r2SCAN with semicore states run on amorphous InGaZnO4 quenched at 270 K/ps, In atom (bonded to 5 O at 2.10 to 2.17 Å), sample 1, generated by quenching, no defect introduced (remark: such values missed their lab check, which had only other elements; a learned potential made the glass; the sign means little, as η is near 1) finished: C_Q(¹¹⁵In) = 158 MHz